When Ba3Sc2O5I2 (I4/mmm) is calculated with r2SCAN meta-GGA (remark: without LO-TO splitting), the maximum zone-center phonon frequency (no LO-TO splitting) is 748 cm^-1.